With PBEsol, we obtain for RbScTe2 (R-3m) an incompressibility of 33 GPa.
With vdW-DF-C09, we obtain for CaLaNi2As2 (P-3m1) an electronic density of states near the Fermi level (within about 0.2 eV) of 0.510 states/eV per atom.